Computed values

* K4RhO4 [I4/m]: DFT-r2SCAN maximum local moment m_max 1.34 μB, magnetic polarization J 0.00 T, energy advantage of parallel spin alignment over the best alternative arrangement -7 meV per magnetic atom
* CaGa2As2 [R-3m]: DFT-r2SCAN magnetic moment per atom 0.00 μ_B/atom
* K2CS3·2H2O [P1]: DFT-r2SCAN ΔE vs. competing phases 61 meV per atom
* RhO2H [R3m]: r2SCAN+rVV10 magnetic moment per atom 0.00 μ_B/atom
* BaPtC4N4 [C2/m]: r2SCAN+rVV10 magnetic moment per atom 0.00 μ_B/atom
* Ga2Na [Imma]: DFT-r2SCAN atomic volume 20.3 A^3/atom
* Cs3LaF6 [P21/c]: DFT-r2SCAN density 4.25 g/cm3, ΔE vs. competing phases 24 meV per atom, atomisation energy per atom 4.64 eV per atom
* FePO4 [Pc]: r2SCAN+U magnetic moment per atom 0.00 μ_B/atom